{"formula": "diamond(111), with one H on each top C atom, after adsorbing 6.8 HF per nm²", "case": "reaction HF(g) → HF(surface, split or whole), 0.88 nm² cell", "xc": "(RPA+rSE)@PBEsol//r²SCAN+rVV10", "remark": "r2SCAN+rVV10 missed its lab check on metals; a rebuilt layer, which a real surface needn't reach", "average reaction energy from zero to this coverage [eV]": 0.05}
{"formula": "initially unpassivated niobium (110) surface with nitrogen adsorbed to an areal density of 19.6 atoms/nm²", "case": "reaction N(g) → N(surface), 0.92 nm² supercell", "xc": "RPBE//r²SCAN+rVV10", "remark": "r2SCAN+rVV10 missed its lab check", "average reaction energy from zero to this coverage [eV]": -7.00}
{"formula": "α-quartz SiO2(0001) with 9.7 F per nm², after replacing 4.2 O per nm² by 2 F each", "case": "reaction O(surface) + 2 HF(g) → 2 F(surface) + H2O(g), 1.44 nm² supercell", "xc": "HSE06//r²SCAN+rVV10", "remark": "not checked against measurements", "average reaction energy from zero to this coverage [eV]": -0.71, "interval-averaged reaction energy (coverage from 2.8/nm² to the current coverage) [eV]": -0.76}
{"formula": "ZrN(100) from a bare start, with 4.8 N per nm² substituted, each by 3 F", "case": "reaction N(surface) + 3/2 F2(g) → 3 F(surface) + 1/2 N2(g), 0.84 nm² supercell", "xc": "r²SCAN+rVV10", "remark": "not checked against measurements; a rebuilt layer, which a real surface needn't reach; its electronic state is in doubt", "average reaction energy from zero to this coverage [eV]": -11.74}
{"formula": "amorphous HfO2 surface with an initial OH density of 6.7 nm⁻², after uptake of 6.7 HCl nm⁻²", "case": "reaction HCl(g) → HCl(surface, split or whole), 1.20 nm² supercell", "xc": "HSE06//r²SCAN+rVV10", "remark": "not checked against measurements; a rebuilt layer, which a real surface needn't reach; one patch of a glass that a learned potential made", "interval-averaged reaction energy (coverage from 5.0/nm² to the current coverage) [eV]": -0.36}
{"formula": "bare ZrO2(001) (monoclinic, rearranged, 2.8 O replaced per nm², 2 F added per O removed)", "case": "reaction O(surface) + 2 HF(g) → 2 F(surface) + H2O(g), 1.07 nm² supercell", "xc": "HSE06//r²SCAN+rVV10", "remark": "not checked against measurements", "average reaction energy from zero to this coverage [eV]": -2.50, "interval-averaged reaction energy (coverage from 0.9/nm² to the current coverage) [eV]": -2.40}
{"formula": "Si(110), with one H on each top Si atom, after adsorbing 9.6 H per nm²", "case": "reaction 1/2 H2(g) → H(surface), 1.25 nm² cell", "xc": "rev-vdW-DF2//r²SCAN+rVV10", "remark": "r2SCAN+rVV10 missed its lab check on metals; a rebuilt layer, which a real surface needn't reach", "average reaction energy from zero to this coverage [eV]": 0.06, "interval-averaged reaction energy (coverage from 6.4/nm² to the current coverage) [eV]": 0.04}
{"formula": "initially unpassivated silver (100) surface with fluorine adsorbed to an areal density of 12.0 atoms/nm²", "case": "reaction 1/2 F2(g) → F(surface), 1.33 nm² supercell", "xc": "rev-vdW-DF2//r²SCAN+rVV10", "remark": "r2SCAN+rVV10 missed its lab check; a rebuilt layer, which a real surface needn't reach", "average reaction energy from zero to this coverage [eV]": -2.35, "interval-averaged reaction energy (coverage from 9.0/nm² to the current coverage) [eV]": -2.06}